Simulation summary

| compound | space group | system | functional | surface energy [J/m2] |
|---|---|---|---|---|
| POBr₃ | Pnma | (120)-oriented surface | r2SCAN+rVV10 | 0.15 |
| NbMn2 | P63/mmc | (10-11) surface | DFT-r2SCAN | 2.41 |
| Th2B2C3 | C2/m | (11-1) surface | DFT-r2SCAN | 1.00 |
| intermetallic Tm₅Co₂Ag | I4/mcm | (001)-oriented surface | DFT-r2SCAN | 0.86 |
| intermetallic Ho₂Th | R3̄m | (0001)-oriented surface | DFT-r2SCAN | 1.03 |
| intermetallic Fe₈Co₂Ga | C2/m | (511̄)-oriented surface | DFT-r2SCAN | 2.36 |
| LiFe2I6 | C2/c | (100) surface | DFT-r2SCAN | 0.05 |
| B11 TiAu | - | (111)-oriented surface | DFT-r2SCAN | 1.73 |
| FeSi-type RuGe | - | (110)-oriented surface | DFT-r2SCAN | 1.81 |
| Pt2HfSi | Cmcm | (130) surface | DFT-r2SCAN | 1.79 |
| orthorhombic NiGe | Pnma | (101)-oriented surface, spin polarization neglected | DFT-r2SCAN | 1.50 |
| intermetallic LaMg₂Ni₉ | R3̄m | (112̄6)-oriented surface | DFT-r2SCAN | 1.74 |